DFT results

Calculations on cubic Ag2 Te1 (Fd$\bar{3}$m) with r²SCAN+rVV10 yield a calculated energy band gap of 0.0 eV. In the lab, Ag2 Te1 (P21/c) shows a band gap of 0.03 eV (p-type sample, from transport analysis assuming acoustic phonon scattering (r = 0)).
Calculations on the (103) facet of tetragonal ordered BaMg$_{0.5}$Hg$_{0.5}$PF (P$\bar{4}$m2) with r²SCAN+rVV10 yield a γ$_{surf}$ of 0.8 J m-2.
With rev-vdW-DF2, we obtain for monoclinic As9 H6 N2 Rh9 S9 (P2$_1$) a volume of 14 Å^3/atom.
With r2SCAN, we obtain for the (310) facet of cubic C3 Y2 (I$\bar{4}$3d) a γ$_{surf}$ of 1.2 J m-2.
Calculations on the (0001) facet of hexagonal C2 Ti3 Zn1 (P6$_3$/mmc) with r2SCAN yield a γ$_{surf}$ of 1.8 J m-2.
Calculations on orthorhombic Hf2 O10 Pb3 (Pbcn) with HSE06 yield a calculated energy band gap of 1.8 eV.
Calculations on hexagonal B9 C19 K3 N4 (P$\bar{6}$m2) with r2SCAN yield a ρ of 1.71 g/cm3, a formation energy with respect to competing phases of 79 meV per atom, a cohesive energy E$_c$ of 6.69 eV/atom and a density of states at the Fermi energy of 0.12 per eV per atom.
Calculations on monoclinic Cd1 In1 Na1 S4 Sr1 (P2/m) with r²SCAN+rVV10 yield an enthalpy of formation of -1.3 eV/atom.